Computed values

[r2SCAN+rVV10] YOBr₂ (space group C2/m, #12): calculated Kane energy at the minimum direct band gap = 0.01 eV